Computed values

- amorphous InGaZnO4, Ga atom (bonded to 4 O; 2.39 Å from the defect) at interstitial H (charge -1; as a hydroxyl; nearest metals Zn at 2.3 Å, Ga at 2.4 Å, Zn at 2.6 Å, Ga at 2.7 Å and Zn at 2.7 Å): LAK on r2SCAN geometries (remark: such values missed their lab check; a learned potential made the glass; the structure isn't a minimum in HSE06; it may ionize in a larger cell; metals trap two of the electrons, and in HSE06 such forms are almost never as stable as charge +1; includes a lasting rearrangement of the glass) ⁷¹Ga quadrupole coupling constant (C_Q) 26.0 MHz
- amorphous In-Ga-O with In:Ga = 1:2, Ga atom (bonded to 4 O; 3.59 Å from the defect) at an O vacancy holding two H (charge +2; as one H on metal and a hydroxyl; the missing O was bonded to 4 Ga; nearest metals Ga at 1.8 Å, Ga at 2.0 Å, Ga at 2.2 Å, Ga at 2.2 Å and Ga at 3.3 Å): r2SCAN (remark: such values missed their lab check; a learned potential made the glass) ⁷¹Ga quadrupole coupling constant (C_Q) -14.4 MHz, electric field gradient asymmetry parameter 0.38
- glassy Ga2O3, Ga atom (bonded to 4 O; 2.76 Å from the defect) at interstitial H (charge -1; as a hydroxyl; nearest metals Ga at 2.4 Å, Ga at 2.4 Å, Ga at 2.8 Å, Ga at 3.2 Å and Ga at 3.4 Å): LAK on r2SCAN geometries (remark: such values missed their lab check; a learned potential made the glass; metals trap two of the electrons, and in HSE06 such forms are almost never as stable as charge +1; includes a lasting rearrangement of the glass) ⁷¹Ga quadrupole coupling constant (C_Q) -6.6 MHz
- non-crystalline In–Ga–Zn oxide with [In]:[Ga]:[Zn] = 1:3:2, Ga atom (neighbours O at 1.87, 1.88 and 1.92 Å; H at 1.59 Å; nearest metal Zn at 2.85 Å; 1.59 Å from the defect) at an O vacancy holding two H (charge +2; as one H on metal and a hydroxyl; the missing O was bonded to 1 Ga and 3 Zn; nearest metals Ga at 1.7 Å, Zn at 2.1 Å, Zn at 2.2 Å, Zn at 2.7 Å and Ga at 3.0 Å): LAK on r2SCAN geometries (remark: such values missed their lab check; a learned potential made the glass; includes a lasting rearrangement of the glass) ⁷¹Ga quadrupole coupling constant (C_Q) -10.4 MHz, electric field gradient asymmetry parameter 0.61